[PBEsol ΔSCF on r2SCAN+rVV10 geometries] distorted cubic TaN(100) without adsorbates, surface Ta atom (bonded to 5 N, and to Cl of the adsorbate; 0.7 Å below the adsorbate-free surface's top heavy atom) beside reacted MoOCl4 (split into Cl4Mo (on N and Ta) and O (on Ta)), coverage 0.65 per nm² (remark: its lab check passed, but had no case like this; the thin slab distorts; the surface is metastable, as it has a lower form; the slab is probably too thin, so it may be 0.4 eV off; its calibration, in a metal, may not carry over; other products may be lower): Ta 4f7/2 BE (vs. EF, one-point calibration to experiment) = 23.83 eV
[RPBE ΔSCF on r2SCAN+rVV10 geometries] bare (110)-oriented tantalum surface, surface Ta atom (bonded to H and 10 Ta, and to C and N of the adsorbate; 0.1 Å above the adsorbate-free surface's top heavy atom) beside reacted SiMe2(NMe2)2 (split into C4H12NSi (on Ta), C2H5N (on Ta) and H (on Ta)), coverage 0.81 per nm² (remark: its lab check passed, but had no case like this; other products may be lower): Ta 4f7/2 BE (vs. EF, one-point calibration to experiment) = 22.15 eV, Ta 4f7/2 relative binding energy (substrate line set to zero) = 0.59 eV